[PBE] MnFe4Co2 [Fmm2, orthorhombic]: enthalpy of formation = 0.0 eV/atom
[SevenNet-0 (machine-learned potential)] InAl3O6 [R3, rhombohedral]: enthalpy of formation = -2.6 eV/atom
[LDA] zinc tin nitride [P3m1, trigonal]: enthalpy of formation = -0.3 eV/atom
[MACE-MPA-0+D3(BJ) (machine-learned potential)] LaGaAl2O6 [R3, rhombohedral]: enthalpy of formation = -3.0 eV/atom
[LDA] ZrTaC2 [P4/mmm, tetragonal]: enthalpy of formation = -0.9 eV/atom
[PET-OMAD-S (machine-learned potential)] HfTiSi4N8 [Pm]: enthalpy of formation = -1.2 eV/atom
[rSCAN] Hf2ZrTiO8 [I-42m, tetragonal] (remark: doubtful: it includes the strain energy of another functional's geometry): enthalpy of formation = -3.7 eV/atom
[LDA] InSb [Immm] (remark: doubtful: it includes the strain energy of another functional's geometry): enthalpy of formation = 0.0 eV/atom [experiment: InSb (F-43m): formation enthalpy = -7.44 kcal/mol (298 K)]
[PBE] Sr2NiTeO6 [P4/mcc, tetragonal] (remark: not the ground state): enthalpy of formation = -1.7 eV/atom
[PBE] Ti3VO8 [P63mc] (remark: doubtful: it includes the strain energy of another functional's geometry): enthalpy of formation = -2.8 eV/atom
[PBEsol] Pb2ScTaO6 [P4/mmm]: enthalpy of formation = -2.4 eV/atom
[PBE] NbMoCr2Al2C2 [P3m1, trigonal] (remark: doubtful: it includes the strain energy of another functional's geometry): enthalpy of formation = -0.2 eV/atom
[PBEsol] Hf5Zr2C7 [I4/mmm, tetragonal]: enthalpy of formation = -1.0 eV/atom
[r2SCAN] CoCu [Pm-3m, cubic] (remark: doubtful: it includes the strain energy of another functional's geometry): enthalpy of formation = 0.3 eV/atom
[PBEsol] LiRhPdBi [F-43m, cubic]: enthalpy of formation = -0.3 eV/atom
[SevenNet-0 (machine-learned potential)] Ag2AuSn [Pmm2, orthorhombic]: enthalpy of formation = -0.1 eV/atom